When C₂N₄O₄Se₃ (No. 15) is calculated with LDA, the harmonic mean of the directional hole effective masses is 2.923 m₀.
When Cu₂LuYTe₄ (No. 10) is calculated with WC, the calculated direct band gap is 0.570 eV.